YSc2N3 (C2/m), (010)-oriented surface, 14.8 Å film
functional: r2SCAN meta-GGA
calculated bandgap: 0.5 eV

tellurium (P3_121), (0001)-oriented surface, 6.0 Å film
functional: PET-OMat-S (machine-learned potential)
surface energy per unit area: 0.2 J m⁻²

In2TeSe (P4/mmm), neutral Se-on-In antisite (next to 4 Se and 2 Te), 32-atom cell, from the pure elements
functional: DFT (PBE)
defect formation energy: 0.9 eV

cobalt aluminide, slab cut parallel to the (110) plane, about 8 Å thick
functional: DFT (PBEsol)
lattice parameter a: 2.830 Å
length of lattice vector b: 4.002 Å
nearest-neighbor distance averaged over all atoms: 2.414 Å
separation of the outermost nuclei along the surface normal: 6.171 Å

Mn3Fe2RuAs3 (Amm2)
functional: r2SCAN meta-GGA
remark: doubtful: it includes the strain energy of another functional's geometry
E_f: -0.3 eV/atom

beta-Ge3N4 (P63/m), (0001) surface, 4.7 Å film
functional: DFT (PBEsol)
ionization potential: 6.1 eV

ZrSSe (P3m1), sheet, 5 layers
functional: r2SCAN+D3(BJ)
hole effective mass mh* harmonically averaged over directions: 0.246 m_e

ordered Sr0.75Ca0.25Pb3 (Im-3m)
functional: r2SCAN meta-GGA
remark: doubtful: the cell and its end members may not have kept one structure
mixing energy relative to SrPb3 and CaPb3 in the Pm-3m structure: 0.035 meV/atom

ordered In0.4Ga0.4Al0.2As (Cm), neutral Al-on-In antisite (site 2 of 2), 30-atom cell, from the pure elements
functional: DFT (PBE)
remark: doubtful
defect formation energy: -0.6 eV

boron nitride (P-6m2), neutral missing B atom (site 2 of 2), 36-atom cell, N-rich
functional: optB88-vdW
remark: doubtful: it includes the strain energy of another functional's geometry
defect formation energy: 7.1 eV

ScZnAlO4 (R3m), (11-20)-oriented surface, 4.8 Å film
functional: DFT (PBE)
electron affinity χ: 2.5 eV

HfSnS4 (P3m1), substitutional P impurity at the S site (site 3 of 4), 1 in 16
functional: r2SCAN+D3(BJ)
lattice parameter a: 3.649 Å
c: 11.75 Å
mean dopant-site bond length (CN = 3): 2.568 Å
change in average atomic volume: -0.685 %